formula; symmetry; system; functional; result; observed
Zn2SeTe; P3m1; -; LAK; theoretical minimum direct band gap 1.163 eV; ZnSe0.5Te0.5 (alloy, F-43m): band gap = 2.3 eV
Pt4Ni2CuAgAl8; Imm2; +2% biaxial strain in the (001) plane; DFT (PBE); "maximum first-shell Al–neighbour separation r_max 3.300 Å; out-of-plane strain ε⊥ for the (001) orientation -2.854 %"; -